Computed values

Calculations on NaO12TaW3 [C2] with HSE06 hybrid DFT yield a calculated bandgap energy of 3.16 eV.

Calculations on the (112) facet of GeLa2Si3 [Imm2] with RPBE (remark: on the Si side of (112), next to La and Si, at a higher saddle than the lowest, with the bond at 1.34 Å) yield a RPBE energy of the N2 dissociation transition state relative to the gas-phase molecule and clean surface of 1.48 eV.

Calculations on OSn2 [Ibam] with r2SCAN meta-GGA yield a calculated bandgap energy of 0.00 eV.

With r2SCAN+rVV10, we obtain for BaPdSi [P-6m2] a density of 5.88 g cm⁻³, an E_hull (compound itself excluded from the hull) of 170 meV/atom, a cohesive energy per atom of 4.46 eV/atom and a density of states at the Fermi level of 0.75 per eV per atom.